[LDA (VWN)] CdFePBr, sheet (remark: not the ground state): average DOS within approximately ±0.2 eV of the Fermi level = 0.586 states/eV per atom, spin polarization P close to the Fermi level = -60.07 %, largest atomic spin magnetic moment = 2.558 Bohr magnetons
[PET-OMat-S (machine-learned potential)] KLiSnN2 in P-4m2, -0.5% biaxial strain parallel to (100): volume per atom = 17.5 Å^3/atom
[r²SCAN] Mo2SeS3, atomically thin sheet, +1.6% uniaxial strain along the shortest lattice vector: CBM effective mass = 0.46 m_0
[LDA] LaNi4Cu in P-6m2, +0.5% uniaxial strain parallel to [0001] (remark: doubtful): magnetization M = 0.00 μB per atom